crystal  symmetry  case  experiment  theory  calculated energy gap [eV]
ordered In$_{0.25}$Al$_{0.75}$  #194  (0001) slab, slab thickness = 5.1 Å  -  AM05  0.00
yttrium tantalate  #119  (100) slab, slab thickness = 6.0 Å  bulk YTaO4 (phase not stated): optical gap = 5.0 eV (luminescence excitation spectrum)  HSE06@PBE  3.55
Cd3ZnTe2Se2  Cmm2  -  -  HSE06@PBE  1.16
Cd2ZnTe3  Cmc21  -  -  HSE06@PBE  1.64
Cu3Au-type Pt$_3$Mn  -  -  -  revPBE  0.00
GaAlInScO$_6$  #8  -  -  B3LYP  4.97
AlBNP  P3m1  (11-20) surface, 7.9 Å film  -  HSE06@PBE  2.50
monoclinic Cr3Se4  C2/m  (001) surface, 17.2 Å film  -  PBE  0.00
Ga$_2$InSb$_3$  #156  -  -  revPBE+D3  0.00
SnMg$_2$S$_3$  #71  (010) slab, slab thickness = 13.7 Å  -  PBE  1.09
neighborite (sodium magnesium fluoride)  -  -  -  HSE06@PBE  9.42
SrSnO2  P21/m  (010) surface, 6.6 Å film  -  HSE06@PBE  3.02
ordered Si$_{0.5}$Ge$_{0.5}$  #15  (001) slab, slab thickness 11.1 Å, H-passivated  Si0.5Ge0.5 (alloy, amorphous): optical gap = 1.43 eV (film, hydrogenated a-Si,Ge:H, about 50 at.% Ge, magnetron sputtered, Tauc plot)  PBE  1.16
ordered Ga$_{0.4}$Al$_{0.6}$As$_{0.4}$Sb$_{0.4}$P$_{0.2}$  #8  -  -  PBE  0.31
Hf2ZrS4Se2  C2/m  -  -  LDA  0.32
ordered Si$_{0.25}$Ge$_{0.75}$O$_2$  #5  -  -  PBE+D3  3.75